Relaxed structures from a DFT study of ZnEt2 adsorbed on bare monoclinic WO3(001)

They can include metastable forms and reference structures, such as a clean host or a free molecule. Learned potentials proposed many of the starting structures, and made any amorphous part.

A slab (C4H10O96W32Zn), relaxed in r2SCAN+rVV10 with the first 64 atoms held:
143
Lattice="10.4162 0 0 -0.0416 10.4161 0 0 0 40" pbc="T T F"
O 4.424 1.112 5
O 9.318 1.441 5.007
O 9.612 6.32 5
O 4.089 6.649 5.007
W 4.149 1.048 6.661
W 9.277 1.123 6.662
O 8.126 4.812 6.746
O 2.88 4.854 6.699
W 4.048 6.331 6.662
W 9.336 6.256 6.661
O 2.897 10.02 6.746
O 8.067 10.062 6.699
O 2.665 2.281 6.782
O 5.561 5.127 6.781
O 7.852 7.489 6.782
O 0.332 10.335 6.781
O 7.856 2.3 7.171
O 0.109 2.528 7.24
O 5.28 2.561 7.194
O 0.368 5.108 7.168
O 2.628 7.508 7.171
O 5.297 7.737 7.24
O 0.051 7.769 7.194
O 5.555 10.316 7.168
W 1.564 3.659 7.407
W 6.673 3.763 7.408
W 6.751 8.867 7.407
W 1.444 8.971 7.408
O 9.296 0.739 8.964
O 3.805 1.02 8.976
O 4.067 5.947 8.964
O 8.992 6.228 8.976
O 1.916 3.687 9.095
O 6.723 4.072 9.104
O 7.103 8.895 9.095
O 1.494 9.28 9.104
W 4.215 0.994 10.665
W 9.344 1.102 10.664
O 0.459 2.131 10.727
O 5.624 2.179 10.667
O 8.207 2.538 10.728
O 0.05 4.708 10.725
W 9.402 6.202 10.665
W 4.115 6.31 10.664
O 5.646 7.339 10.727
O 0.395 7.387 10.667
O 2.978 7.746 10.728
O 5.237 9.916 10.725
O 3.039 2.491 11.233
O 5.211 4.751 11.222
O 2.626 5.152 11.223
O 8.226 7.699 11.233
O -0.018 9.959 11.222
O 7.813 10.36 11.223
W 1.601 3.622 11.293
W 6.707 3.693 11.293
O 7.883 5.107 11.284
W 6.788 8.83 11.293
W 1.478 8.902 11.293
O 2.654 10.315 11.284
O 4.554 1.029 12.857
O 9.432 1.367 12.868
O 9.741 6.237 12.857
O 4.203 6.575 12.868
O 6.741 3.252 12.976
O 1.201 3.594 12.988
O 1.513 8.462 12.977
O 6.39 8.798 12.987
W 9.466 0.917 14.549
W 4.152 0.995 14.549
O 2.718 2.132 14.596
O 3.066 4.721 14.56
O 8.326 4.673 14.62
O 5.746 5.087 14.62
W 4.241 6.128 14.551
W 9.341 6.201 14.556
O 7.912 7.341 14.623
O 3.095 9.882 14.615
O 8.254 9.924 14.555
O 0.516 10.293 14.616
O 7.967 2.079 15.111
O 5.293 2.498 15.117
O 0.489 5.126 15.123
O 2.743 7.295 15.121
O 0.072 7.704 15.118
O 5.674 10.342 15.107
O 0.128 2.443 15.177
W 6.827 3.511 15.175
W 1.537 3.62 15.17
O 5.318 7.656 15.174
W 1.599 8.722 15.176
W 6.722 8.837 15.179
O 9.455 0.533 16.733
O 3.841 0.942 16.737
O 4.245 5.764 16.74
O 9.045 6.154 16.763
O 1.965 3.57 16.857
O 6.888 3.872 16.874
O 7.113 8.832 16.872
O 1.648 9.104 16.877
W 9.504 0.825 18.432
W 4.194 0.992 18.426
W 4.281 6.043 18.444
W 9.39 6.196 18.461
O 5.677 2.072 18.57
O 0.147 4.67 18.576
O 0.456 7.285 18.578
O 3.107 7.561 18.618
O 0.503 2.012 18.665
O 8.353 2.325 18.676
O 5.667 7.261 18.67
O 5.314 9.927 18.718
O 5.375 4.662 19.016
O 2.776 5.041 19.033
O 8.271 7.583 18.999
O 3.12 2.371 19.062
W 1.579 3.574 19.126
O 8.041 4.981 19.119
W 1.707 8.708 19.131
O 0.136 9.867 19.056
O 2.809 10.221 19.125
O 7.986 10.242 19.094
W 6.926 3.489 19.157
W 6.771 8.786 19.18
H 10.025 5.575 20.583
O 6.851 3.177 20.816
O 1.31 3.58 20.8
O 1.693 8.373 20.8
H 4.129 6.837 20.938
O 6.55 8.7 20.852
H 9.705 7.288 21.063
H 4.176 5.078 21.283
C 9.902 6.276 21.43
C 4.224 6.072 21.73
H 7.795 5.806 21.771
H 5.233 6.197 22.134
Zn 1.321 6.289 22.104
C 8.752 5.781 22.301
H 8.912 4.754 22.633
C 3.131 6.26 22.788
H 8.645 6.405 23.19
H 3.283 7.213 23.305
H 3.232 5.477 23.545

A slab (C4H10O96W32Zn), relaxed in r2SCAN+rVV10 with the first 64 atoms held:
143
Lattice="10.4162 0 0 -0.0416 10.4161 0 0 0 40" pbc="T T F"
O 4.424 1.112 5
O 9.318 1.441 5.007
O 9.612 6.32 5
O 4.089 6.649 5.007
W 4.149 1.048 6.661
W 9.277 1.123 6.662
O 8.126 4.812 6.746
O 2.88 4.854 6.699
W 4.048 6.331 6.662
W 9.336 6.256 6.661
O 2.897 10.02 6.746
O 8.067 10.062 6.699
O 2.665 2.281 6.782
O 5.561 5.127 6.781
O 7.852 7.489 6.782
O 0.332 10.335 6.781
O 7.856 2.3 7.171
O 0.109 2.528 7.24
O 5.28 2.561 7.194
O 0.368 5.108 7.168
O 2.628 7.508 7.171
O 5.297 7.737 7.24
O 0.051 7.769 7.194
O 5.555 10.316 7.168
W 1.564 3.659 7.407
W 6.673 3.763 7.408
W 6.751 8.867 7.407
W 1.444 8.971 7.408
O 9.296 0.739 8.964
O 3.805 1.02 8.976
O 4.067 5.947 8.964
O 8.992 6.228 8.976
O 1.916 3.687 9.095
O 6.723 4.072 9.104
O 7.103 8.895 9.095
O 1.494 9.28 9.104
W 4.215 0.994 10.665
W 9.344 1.102 10.664
O 0.459 2.131 10.727
O 5.624 2.179 10.667
O 8.207 2.538 10.728
O 0.05 4.708 10.725
W 9.402 6.202 10.665
W 4.115 6.31 10.664
O 5.646 7.339 10.727
O 0.395 7.387 10.667
O 2.978 7.746 10.728
O 5.237 9.916 10.725
O 3.039 2.491 11.233
O 5.211 4.751 11.222
O 2.626 5.152 11.223
O 8.226 7.699 11.233
O -0.018 9.959 11.222
O 7.813 10.36 11.223
W 1.601 3.622 11.293
W 6.707 3.693 11.293
O 7.883 5.107 11.284
W 6.788 8.83 11.293
W 1.478 8.902 11.293
O 2.654 10.315 11.284
O 4.554 1.029 12.857
O 9.432 1.367 12.868
O 9.741 6.237 12.857
O 4.203 6.575 12.868
O 6.742 3.255 12.977
O 1.204 3.594 12.988
O 1.516 8.463 12.977
O 6.391 8.801 12.989
W 9.469 0.922 14.55
W 9.338 6.204 14.549
W 4.154 0.999 14.555
O 2.723 2.138 14.614
O 3.067 4.724 14.566
O 8.324 4.673 14.617
O 5.745 5.089 14.626
W 4.241 6.132 14.553
O 7.904 7.34 14.608
O 3.096 9.888 14.634
O 8.257 9.925 14.557
O 0.518 10.296 14.616
O 7.969 2.081 15.115
O 5.299 2.5 15.115
O 0.484 5.133 15.114
O 2.741 7.296 15.118
O 0.063 7.705 15.106
O 5.68 10.341 15.116
O 0.129 2.448 15.172
W 6.83 3.514 15.181
W 1.535 3.629 15.176
O 5.319 7.66 15.179
W 1.593 8.721 15.175
W 6.727 8.837 15.175
O 9.47 0.549 16.733
O 4.239 5.766 16.749
O 9.028 6.152 16.747
O 3.871 0.963 16.756
O 1.931 3.607 16.867
O 6.893 3.879 16.88
O 7.147 8.812 16.866
O 1.618 9.075 16.878
W 9.522 0.85 18.432
W 9.358 6.177 18.44
W 4.188 0.986 18.456
W 4.294 6.059 18.45
O 5.688 2.072 18.594
O 0.428 7.273 18.64
O 5.695 7.256 18.633
O 3.105 7.549 18.643
O 5.333 9.9 18.633
O 0.499 2.043 18.659
O 8.353 2.336 18.687
O 0.125 4.707 18.691
O 3.103 2.384 19.016
O 5.372 4.664 19.041
O 2.787 5.038 19.055
O 8.039 4.998 19.147
O 8.291 7.574 19.056
W 6.784 8.806 19.139
O 0.133 9.887 19.07
O 2.796 10.193 19.055
O 7.989 10.25 19.076
W 6.91 3.479 19.173
W 1.597 3.595 19.169
W 1.679 8.688 19.151
H 4.984 0.828 20.741
O 6.864 3.176 20.833
O 1.366 3.516 20.841
O 1.708 8.417 20.824
O 6.493 8.758 20.815
H 3.656 6.454 20.91
H 3.255 0.859 21.216
H 5.435 6.418 21.168
C 4.272 0.69 21.581
C 4.46 6.341 21.656
H 4.371 5.317 22.033
Zn 4.353 9.229 22.096
H 4.486 2.751 22.285
C 4.605 1.728 22.655
C 4.299 7.404 22.743
H 5.631 1.632 23.011
H 3.35 7.256 23.267
H 3.941 1.615 23.515
H 5.094 7.282 23.487

A slab (C4H10O96W32Zn), relaxed in r2SCAN+rVV10 with the first 64 atoms held:
143
Lattice="10.4162 0 0 -0.0416 10.4161 0 0 0 40" pbc="T T F"
O 4.424 1.112 5
O 9.318 1.441 5.007
O 9.612 6.32 5
O 4.089 6.649 5.007
W 4.149 1.048 6.661
W 9.277 1.123 6.662
O 8.126 4.812 6.746
O 2.88 4.854 6.699
W 4.048 6.331 6.662
W 9.336 6.256 6.661
O 2.897 10.02 6.746
O 8.067 10.062 6.699
O 2.665 2.281 6.782
O 5.561 5.127 6.781
O 7.852 7.489 6.782
O 0.332 10.335 6.781
O 7.856 2.3 7.171
O 0.109 2.528 7.24
O 5.28 2.561 7.194
O 0.368 5.108 7.168
O 2.628 7.508 7.171
O 5.297 7.737 7.24
O 0.051 7.769 7.194
O 5.555 10.316 7.168
W 1.564 3.659 7.407
W 6.673 3.763 7.408
W 6.751 8.867 7.407
W 1.444 8.971 7.408
O 9.296 0.739 8.964
O 3.805 1.02 8.976
O 4.067 5.947 8.964
O 8.992 6.228 8.976
O 1.916 3.687 9.095
O 6.723 4.072 9.104
O 7.103 8.895 9.095
O 1.494 9.28 9.104
W 4.215 0.994 10.665
W 9.344 1.102 10.664
O 0.459 2.131 10.727
O 5.624 2.179 10.667
O 8.207 2.538 10.728
O 0.05 4.708 10.725
W 9.402 6.202 10.665
W 4.115 6.31 10.664
O 5.646 7.339 10.727
O 0.395 7.387 10.667
O 2.978 7.746 10.728
O 5.237 9.916 10.725
O 3.039 2.491 11.233
O 5.211 4.751 11.222
O 2.626 5.152 11.223
O 8.226 7.699 11.233
O -0.018 9.959 11.222
O 7.813 10.36 11.223
W 1.601 3.622 11.293
W 6.707 3.693 11.293
O 7.883 5.107 11.284
W 6.788 8.83 11.293
W 1.478 8.902 11.293
O 2.654 10.315 11.284
O 4.554 1.029 12.857
O 9.432 1.367 12.868
O 9.741 6.237 12.857
O 4.203 6.575 12.868
O 6.739 3.254 12.977
O 1.202 3.591 12.988
O 1.51 8.463 12.977
O 6.391 8.8 12.989
W 4.236 6.13 14.55
W 9.338 6.2 14.55
W 9.465 0.924 14.553
W 4.151 0.992 14.552
O 2.723 2.134 14.613
O 3.066 4.719 14.55
O 8.322 4.674 14.614
O 5.743 5.087 14.62
O 7.907 7.342 14.611
O 3.093 9.882 14.62
O 8.252 9.93 14.56
O 0.513 10.295 14.629
O 7.97 2.089 15.118
O 5.297 2.494 15.122
O 0.485 5.132 15.112
O 2.739 7.29 15.109
O 0.063 7.703 15.116
O 5.675 10.337 15.117
O 0.134 2.446 15.183
W 6.822 3.516 15.179
W 1.538 3.628 15.175
O 5.318 7.655 15.18
W 1.592 8.719 15.177
W 6.724 8.832 15.177
O 9.451 0.552 16.743
O 3.847 0.938 16.749
O 4.227 5.753 16.736
O 9.028 6.143 16.747
O 1.956 3.623 16.862
O 6.876 3.897 16.877
O 7.139 8.807 16.869
O 1.646 9.065 16.88
W 9.528 0.86 18.442
W 4.188 0.963 18.441
W 4.289 6.056 18.434
W 9.368 6.163 18.438
O 0.507 2.054 18.603
O 5.664 2.089 18.566
O 8.334 2.35 18.627
O 0.424 7.27 18.638
O 5.677 7.258 18.644
O 5.333 9.909 18.634
O 0.14 4.705 18.667
O 3.106 7.532 18.694
O 3.101 2.368 19.028
O 0.134 9.872 19.023
O 5.375 4.687 19.071
O 2.808 5.039 19.098
O 8.286 7.569 19.052
W 6.8 8.799 19.143
O 2.795 10.196 19.089
O 7.975 10.256 19.083
W 6.909 3.474 19.153
W 1.614 3.584 19.16
O 8.047 4.991 19.155
W 1.673 8.689 19.171
H 4.79 1.359 20.82
H 9.406 1.573 20.755
O 6.879 3.111 20.806
O 1.338 3.501 20.823
O 1.64 8.433 20.84
O 6.509 8.753 20.82
H 4.276 10.094 21.224
H 0.507 0.863 21.366
H 9.178 9.461 21.459
C 4.415 0.691 21.616
C 9.887 1.097 21.631
H 3.408 1.047 21.859
C 9.061 10.31 22.141
Zn 7.206 0.229 22.388
H 9.92 1.915 22.354
C 5.381 0.741 22.797
H 9.489 9.986 23.095
H 5.406 1.751 23.218
H 5.011 0.08 23.589

A slab (C4H10O96W32Zn), relaxed in r2SCAN+rVV10 with the first 64 atoms held:
143
Lattice="10.4162 0 0 -0.0416 10.4161 0 0 0 40" pbc="T T F"
O 4.424 1.112 5
O 9.318 1.441 5.007
O 9.612 6.32 5
O 4.089 6.649 5.007
W 4.149 1.048 6.661
W 9.277 1.123 6.662
O 8.126 4.812 6.746
O 2.88 4.854 6.699
W 4.048 6.331 6.662
W 9.336 6.256 6.661
O 2.897 10.02 6.746
O 8.067 10.062 6.699
O 2.665 2.281 6.782
O 5.561 5.127 6.781
O 7.852 7.489 6.782
O 0.332 10.335 6.781
O 7.856 2.3 7.171
O 0.109 2.528 7.24
O 5.28 2.561 7.194
O 0.368 5.108 7.168
O 2.628 7.508 7.171
O 5.297 7.737 7.24
O 0.051 7.769 7.194
O 5.555 10.316 7.168
W 1.564 3.659 7.407
W 6.673 3.763 7.408
W 6.751 8.867 7.407
W 1.444 8.971 7.408
O 9.296 0.739 8.964
O 3.805 1.02 8.976
O 4.067 5.947 8.964
O 8.992 6.228 8.976
O 1.916 3.687 9.095
O 6.723 4.072 9.104
O 7.103 8.895 9.095
O 1.494 9.28 9.104
W 4.215 0.994 10.665
W 9.344 1.102 10.664
O 0.459 2.131 10.727
O 5.624 2.179 10.667
O 8.207 2.538 10.728
O 0.05 4.708 10.725
W 9.402 6.202 10.665
W 4.115 6.31 10.664
O 5.646 7.339 10.727
O 0.395 7.387 10.667
O 2.978 7.746 10.728
O 5.237 9.916 10.725
O 3.039 2.491 11.233
O 5.211 4.751 11.222
O 2.626 5.152 11.223
O 8.226 7.699 11.233
O -0.018 9.959 11.222
O 7.813 10.36 11.223
W 1.601 3.622 11.293
W 6.707 3.693 11.293
O 7.883 5.107 11.284
W 6.788 8.83 11.293
W 1.478 8.902 11.293
O 2.654 10.315 11.284
O 4.554 1.029 12.857
O 9.432 1.367 12.868
O 9.741 6.237 12.857
O 4.203 6.575 12.868
O 6.74 3.253 12.977
O 1.206 3.591 12.988
O 1.509 8.465 12.978
O 6.395 8.798 12.989
W 4.153 0.991 14.55
W 4.24 6.129 14.549
W 9.469 0.926 14.554
O 2.719 2.13 14.617
O 3.074 4.715 14.559
O 8.326 4.674 14.62
O 5.749 5.09 14.62
W 9.344 6.197 14.555
O 7.915 7.342 14.63
O 3.097 9.88 14.613
O 8.258 9.929 14.57
O 0.517 10.298 14.633
O 7.967 2.086 15.112
O 5.291 2.498 15.114
O 0.498 5.134 15.107
O 2.739 7.288 15.108
O 0.07 7.707 15.126
O 5.676 10.342 15.102
O 0.13 2.454 15.175
W 6.821 3.513 15.177
W 1.543 3.625 15.178
O 5.316 7.657 15.171
W 1.599 8.72 15.179
W 6.724 8.835 15.175
O 9.464 0.579 16.748
O 3.856 0.929 16.748
O 4.236 5.762 16.735
O 9.065 6.122 16.755
O 1.951 3.605 16.869
O 6.865 3.872 16.877
O 7.101 8.825 16.872
O 1.68 9.085 16.881
W 4.186 0.977 18.441
W 4.295 6.04 18.438
W 9.525 0.846 18.454
W 9.39 6.186 18.453
O 0.472 7.274 18.549
O 5.67 2.06 18.614
O 0.513 2.035 18.661
O 8.345 2.344 18.664
O 0.141 4.687 18.682
O 5.685 7.244 18.672
O 3.132 7.546 18.713
O 5.303 9.907 18.733
O 8.301 7.602 18.974
O 0.126 9.843 19.005
O 3.115 2.366 19.053
O 5.362 4.666 19.056
O 2.8 5.044 19.08
O 8.024 4.998 19.093
W 1.694 8.689 19.146
O 2.798 10.211 19.144
O 7.968 10.249 19.051
W 6.928 3.483 19.164
W 1.599 3.587 19.173
W 6.785 8.794 19.163
H 10.133 6.343 20.697
O 6.9 3.191 20.828
O 1.364 3.528 20.843
O 1.571 8.402 20.817
O 6.612 8.696 20.845
H 9.079 1.119 20.858
H 0.425 0.936 21.171
H 8.427 6.301 21.248
C 9.449 6.545 21.549
C 9.858 1.03 21.636
Zn 9.548 8.457 21.906
H 9.841 1.997 22.148
H 9.791 4.573 22.441
C 9.5 10.277 22.564
C 9.886 5.631 22.698
H 8.552 0.006 23.01
H 0.511 5.804 22.977
H 10.21 10.299 23.4
H 9.272 5.809 23.583

A slab (C4H10O96W32Zn), relaxed in r2SCAN+rVV10 with the first 64 atoms held:
143
Lattice="10.4162 0 0 -0.0416 10.4161 0 0 0 40" pbc="T T F"
O 4.424 1.112 5
O 9.318 1.441 5.007
O 9.612 6.32 5
O 4.089 6.649 5.007
W 4.149 1.048 6.661
W 9.277 1.123 6.662
O 8.126 4.812 6.746
O 2.88 4.854 6.699
W 4.048 6.331 6.662
W 9.336 6.256 6.661
O 2.897 10.02 6.746
O 8.067 10.062 6.699
O 2.665 2.281 6.782
O 5.561 5.127 6.781
O 7.852 7.489 6.782
O 0.332 10.335 6.781
O 7.856 2.3 7.171
O 0.109 2.528 7.24
O 5.28 2.561 7.194
O 0.368 5.108 7.168
O 2.628 7.508 7.171
O 5.297 7.737 7.24
O 0.051 7.769 7.194
O 5.555 10.316 7.168
W 1.564 3.659 7.407
W 6.673 3.763 7.408
W 6.751 8.867 7.407
W 1.444 8.971 7.408
O 9.296 0.739 8.964
O 3.805 1.02 8.976
O 4.067 5.947 8.964
O 8.992 6.228 8.976
O 1.916 3.687 9.095
O 6.723 4.072 9.104
O 7.103 8.895 9.095
O 1.494 9.28 9.104
W 4.215 0.994 10.665
W 9.344 1.102 10.664
O 0.459 2.131 10.727
O 5.624 2.179 10.667
O 8.207 2.538 10.728
O 0.05 4.708 10.725
W 9.402 6.202 10.665
W 4.115 6.31 10.664
O 5.646 7.339 10.727
O 0.395 7.387 10.667
O 2.978 7.746 10.728
O 5.237 9.916 10.725
O 3.039 2.491 11.233
O 5.211 4.751 11.222
O 2.626 5.152 11.223
O 8.226 7.699 11.233
O -0.018 9.959 11.222
O 7.813 10.36 11.223
W 1.601 3.622 11.293
W 6.707 3.693 11.293
O 7.883 5.107 11.284
W 6.788 8.83 11.293
W 1.478 8.902 11.293
O 2.654 10.315 11.284
O 4.554 1.029 12.857
O 9.432 1.367 12.868
O 9.741 6.237 12.857
O 4.203 6.575 12.868
O 6.749 3.261 12.978
O 1.204 3.601 13.01
O 1.515 8.473 12.979
O 6.371 8.808 12.984
O 8.231 9.923 14.529
W 9.437 0.921 14.551
W 4.184 1.015 14.558
O 2.711 2.135 14.597
O 3.055 4.715 14.564
O 5.73 5.083 14.627
W 4.236 6.156 14.557
W 9.338 6.249 14.551
O 7.882 7.341 14.564
O 0.488 10.286 14.643
O 8.324 4.689 14.656
O 3.085 9.9 14.655
O 7.966 2.088 15.111
O 5.299 2.498 15.092
W 1.538 3.621 15.078
O 0.486 5.102 15.133
O 2.729 7.293 15.103
O 0.067 7.697 15.098
O 5.659 10.335 15.138
O 0.141 2.45 15.165
W 6.839 3.548 15.186
O 5.309 7.655 15.178
W 1.611 8.753 15.188
W 6.727 8.835 15.169
O 9.421 0.545 16.722
O 4.216 5.76 16.715
O 8.99 6.223 16.724
O 3.816 1.012 16.751
O 7.173 8.795 16.844
O 1.987 3.553 16.878
O 6.849 3.867 16.893
O 1.639 9.067 16.896
W 9.435 0.834 18.424
W 4.192 0.92 18.434
W 4.271 6.09 18.411
W 9.307 6.216 18.419
O 0.464 2.097 18.617
O 0.176 4.741 18.556
O 5.66 7.307 18.582
O 5.363 9.953 18.578
O 5.598 2.125 18.714
O 8.299 2.316 18.714
O 0.389 7.317 18.679
O 3.081 7.519 18.744
W 1.575 3.595 18.755
O 2.8 4.995 18.999
O 5.391 4.769 19.124
O 8.083 4.977 19.109
O 8.255 7.568 19.095
O 0.169 9.963 19.092
O 7.993 10.216 19.082
O 3.063 2.33 19.213
W 6.862 3.5 19.218
W 1.63 8.694 19.218
W 6.759 8.764 19.173
O 2.851 10.182 19.153
O 1.383 3.587 20.745
H 10.303 6.129 20.829
O 6.453 8.725 20.835
O 6.886 3.25 20.893
O 1.614 8.427 20.892
Zn 2.867 2.328 21.202
H 5.551 0.925 21.366
H 9.521 4.659 21.5
H 2.073 5.401 21.463
C 10.334 5.376 21.62
H 4.277 10.081 21.559
C 1.265 4.692 21.674
C 4.838 0.48 22.067
C 3.868 1.52 22.624
H 10.178 5.924 22.55
H 1.428 4.261 22.665
H 5.439 0.022 22.857
H 4.401 2.319 23.145
H 3.171 1.074 23.338

A slab (C4H10O96W32Zn), relaxed in r2SCAN+rVV10 with the first 64 atoms held:
143
Lattice="10.4162 0 0 -0.0416 10.4161 0 0 0 40" pbc="T T F"
O 4.424 1.112 5
O 9.318 1.441 5.007
O 9.612 6.32 5
O 4.089 6.649 5.007
W 4.149 1.048 6.661
W 9.277 1.123 6.662
O 8.126 4.812 6.746
O 2.88 4.854 6.699
W 4.048 6.331 6.662
W 9.336 6.256 6.661
O 2.897 10.02 6.746
O 8.067 10.062 6.699
O 2.665 2.281 6.782
O 5.561 5.127 6.781
O 7.852 7.489 6.782
O 0.332 10.335 6.781
O 7.856 2.3 7.171
O 0.109 2.528 7.24
O 5.28 2.561 7.194
O 0.368 5.108 7.168
O 2.628 7.508 7.171
O 5.297 7.737 7.24
O 0.051 7.769 7.194
O 5.555 10.316 7.168
W 1.564 3.659 7.407
W 6.673 3.763 7.408
W 6.751 8.867 7.407
W 1.444 8.971 7.408
O 9.296 0.739 8.964
O 3.805 1.02 8.976
O 4.067 5.947 8.964
O 8.992 6.228 8.976
O 1.916 3.687 9.095
O 6.723 4.072 9.104
O 7.103 8.895 9.095
O 1.494 9.28 9.104
W 4.215 0.994 10.665
W 9.344 1.102 10.664
O 0.459 2.131 10.727
O 5.624 2.179 10.667
O 8.207 2.538 10.728
O 0.05 4.708 10.725
W 9.402 6.202 10.665
W 4.115 6.31 10.664
O 5.646 7.339 10.727
O 0.395 7.387 10.667
O 2.978 7.746 10.728
O 5.237 9.916 10.725
O 3.039 2.491 11.233
O 5.211 4.751 11.222
O 2.626 5.152 11.223
O 8.226 7.699 11.233
O -0.018 9.959 11.222
O 7.813 10.36 11.223
W 1.601 3.622 11.293
W 6.707 3.693 11.293
O 7.883 5.107 11.284
W 6.788 8.83 11.293
W 1.478 8.902 11.293
O 2.654 10.315 11.284
O 4.554 1.029 12.857
O 9.432 1.367 12.868
O 9.741 6.237 12.857
O 4.203 6.575 12.868
O 6.741 3.247 12.987
O 1.207 3.6 12.991
O 1.506 8.443 12.976
O 6.389 8.816 12.989
W 9.496 0.916 14.548
W 4.131 0.97 14.545
W 4.253 6.126 14.548
W 9.324 6.2 14.547
O 2.722 2.131 14.604
O 3.065 4.72 14.568
O 8.317 4.667 14.605
O 5.754 5.076 14.587
O 7.91 7.354 14.576
O 3.093 9.86 14.568
O 8.251 9.944 14.577
O 0.524 10.282 14.577
O 7.967 2.094 15.127
O 5.296 2.492 15.127
W 6.815 3.493 15.144
O 0.476 5.124 15.141
O 2.744 7.285 15.129
O 0.065 7.694 15.142
O 5.661 10.34 15.139
O 0.136 2.447 15.159
W 1.543 3.634 15.184
O 5.323 7.655 15.152
W 1.596 8.702 15.166
W 6.727 8.842 15.176
O 9.544 0.558 16.719
O 3.752 0.898 16.722
O 4.304 5.756 16.686
O 8.929 6.154 16.709
O 1.668 9.144 16.849
O 1.95 3.569 16.879
O 6.851 3.888 16.884
O 7.139 8.775 16.861
W 9.476 0.883 18.415
W 4.171 0.955 18.397
W 4.248 6.104 18.377
W 9.31 6.212 18.391
O 8.053 2.136 18.548
O 5.354 2.37 18.506
O 2.845 7.356 18.527
O 0.148 7.603 18.502
O 0.36 5.042 18.643
O 5.531 10.189 18.606
O 0.216 2.347 18.73
O 5.421 7.52 18.694
W 6.857 3.543 18.935
O 5.606 4.954 19.025
O 3.034 4.848 19.08
O 8.264 4.754 19.07
O 8.045 7.359 19.145
W 1.6 8.649 19.11
O 8.22 10.043 19.062
O 0.415 10.219 19.126
O 2.83 2.108 19.244
W 1.545 3.674 19.183
W 6.767 8.792 19.198
O 3.026 10.021 19.252
Zn 1.889 0.865 20.552
O 6.667 3.154 20.711
O 1.546 8.28 20.763
O 1.289 3.732 20.857
O 6.487 8.893 20.862
H 5.211 0.915 21.038
H 4.677 3.405 21.127
H 9.657 1.982 21.403
H 9.456 0.214 21.456
C 5.564 2.979 21.607
C 5.386 1.516 21.935
C 9.872 1.077 21.984
C 0.956 0.912 22.244
H 6.273 1.105 22.418
H 5.797 3.56 22.502
H 4.531 1.392 22.602
H 1.335 1.747 22.836
H 1.112 10.404 22.79
H 9.308 1.173 22.918

A slab (C4H10O96W32Zn), relaxed in r2SCAN+rVV10 with the first 64 atoms held:
143
Lattice="10.4162 0 0 -0.0416 10.4161 0 0 0 40" pbc="T T F"
O 4.424 1.112 5
O 9.318 1.441 5.007
O 9.612 6.32 5
O 4.089 6.649 5.007
W 4.149 1.048 6.661
W 9.277 1.123 6.662
O 8.126 4.812 6.746
O 2.88 4.854 6.699
W 4.048 6.331 6.662
W 9.336 6.256 6.661
O 2.897 10.02 6.746
O 8.067 10.062 6.699
O 2.665 2.281 6.782
O 5.561 5.127 6.781
O 7.852 7.489 6.782
O 0.332 10.335 6.781
O 7.856 2.3 7.171
O 0.109 2.528 7.24
O 5.28 2.561 7.194
O 0.368 5.108 7.168
O 2.628 7.508 7.171
O 5.297 7.737 7.24
O 0.051 7.769 7.194
O 5.555 10.316 7.168
W 1.564 3.659 7.407
W 6.673 3.763 7.408
W 6.751 8.867 7.407
W 1.444 8.971 7.408
O 9.296 0.739 8.964
O 3.805 1.02 8.976
O 4.067 5.947 8.964
O 8.992 6.228 8.976
O 1.916 3.687 9.095
O 6.723 4.072 9.104
O 7.103 8.895 9.095
O 1.494 9.28 9.104
W 4.215 0.994 10.665
W 9.344 1.102 10.664
O 0.459 2.131 10.727
O 5.624 2.179 10.667
O 8.207 2.538 10.728
O 0.05 4.708 10.725
W 9.402 6.202 10.665
W 4.115 6.31 10.664
O 5.646 7.339 10.727
O 0.395 7.387 10.667
O 2.978 7.746 10.728
O 5.237 9.916 10.725
O 3.039 2.491 11.233
O 5.211 4.751 11.222
O 2.626 5.152 11.223
O 8.226 7.699 11.233
O -0.018 9.959 11.222
O 7.813 10.36 11.223
W 1.601 3.622 11.293
W 6.707 3.693 11.293
O 7.883 5.107 11.284
W 6.788 8.83 11.293
W 1.478 8.902 11.293
O 2.654 10.315 11.284
O 4.554 1.029 12.857
O 9.432 1.367 12.868
O 9.741 6.237 12.857
O 4.203 6.575 12.868
O 6.741 3.238 12.974
O 1.207 3.601 12.996
O 1.514 8.47 12.989
O 6.38 8.804 12.986
W 9.46 0.91 14.548
W 4.26 6.118 14.546
W 9.317 6.193 14.544
O 8.247 9.919 14.531
W 4.148 1 14.551
O 2.718 2.144 14.59
O 3.063 4.726 14.572
O 8.33 4.655 14.584
O 5.756 5.08 14.579
O 7.9 7.335 14.586
O 3.085 9.887 14.634
O 0.515 10.289 14.623
O 7.971 2.074 15.122
O 5.294 2.497 15.116
O 0.484 5.118 15.137
O 2.734 7.302 15.115
O 0.068 7.699 15.111
O 5.666 10.341 15.123
O 0.137 2.442 15.175
W 6.829 3.504 15.167
W 1.535 3.621 15.171
O 5.314 7.655 15.164
W 1.591 8.708 15.155
W 6.718 8.839 15.168
O 9.443 0.514 16.706
O 3.811 0.988 16.725
O 4.28 5.762 16.696
O 8.974 6.149 16.699
O 1.965 3.558 16.883
O 6.882 3.913 16.853
O 7.138 8.805 16.852
O 1.62 9.06 16.901
W 9.426 0.887 18.392
W 4.195 0.993 18.41
W 4.253 6.099 18.391
W 9.283 6.207 18.396
O 0.257 2.319 18.534
O 8.085 2.161 18.636
O 5.401 2.391 18.594
O 2.811 7.337 18.612
O 0.149 7.579 18.599
O 5.391 7.554 18.641
O 0.356 5.007 18.669
O 5.553 10.225 18.674
W 1.532 3.631 19.029
O 3.004 4.815 19.038
W 1.602 8.762 18.97
O 3.022 9.985 19.021
O 8.264 4.809 19.11
O 5.585 4.997 19.093
O 8.012 7.371 19.069
O 8.201 10.046 19.104
O 0.371 10.2 19.102
W 6.844 3.536 19.186
W 6.749 8.804 19.201
O 2.882 2.112 19.258
O 6.803 3.221 20.848
O 1.298 3.521 20.781
O 1.627 8.359 20.76
H 1.702 6.315 20.887
O 6.491 8.787 20.872
H 4.04 7.307 21.158
Zn 2.417 1.993 21.266
H 4.342 10.064 21.276
C 1.909 7.181 21.521
H 5.253 1.095 21.799
C 3.345 7.192 21.993
C 4.546 0.324 22.119
H 1.211 7.177 22.361
H 3.569 6.253 22.503
C 3.23 0.91 22.625
H 3.527 8.016 22.682
H 2.522 0.124 22.903
H 5.014 10.15 22.886
H 3.378 1.536 23.508
